Crystal; Case; Method; Mean bond length of N [Å]
O-deficient, N-doped tetragonal ZrO2 (P42/nmc) with 3.12% N on anion sites and 1.56% compensating vacancies on O sites; clamping: polar-phase (001) plane at -2% biaxial strain, orientation: lowest in energy for this phase, cell: Zr32O61N2; r²SCAN+rVV10; 2.163